Calculated properties

amorphous InGaZnO4 of low density (4.75 g/cm³), O atom (bonded to 1 In, 1 Ga and 1 Zn; 3.59 Å from the defect) at interstitial H (charge -1; as H on metal; nearest metals In at 1.7 Å, In at 3.0 Å, Ga at 3.2 Å, In at 3.3 Å and Zn at 3.6 Å) | r2SCAN (remark: such values missed their lab check; a learned potential made the glass; usually not the lowest form at this charge) | C_Q(¹⁷O): -4.98 MHz | asymmetry η_Q of the quadrupole coupling tensor: 0.82